Calculated properties

According to r²SCAN+rVV10, the reaction AsH3(g) → AsH2* + H* (dissociative adsorption) at two atoms of one trimer (bare As and bare As) on (2×2) reconstruction of clean InAs(111)B (1.92 nm² cell) has a transition-state interatomic distance of the As–As bond made in the reaction of 2.93 Å, a transition-state interatomic distance of the H–As bond made in the reaction of 1.53 Å, a TS bond length of the As–H bond that is cleaved of 2.50 Å and a lower bound on the imaginary frequency of the transition state of 399 cm^-1.